Crystal & System & Functional & Remark & Fluorine binding energy with respect to interstitial F 5.8 Å into amorphous In2O3 (positive = bound), Fermi level at the valence-band maximum of amorphous In2O3 [eV] \\
\hline
In-site Al with added F close to the a-HfO2/a-In2O3 interface & 3.0 Å into the amorphous In2O3 from interface 1 & r²SCAN & one site in one model; not checked against measurements & 0.54 \\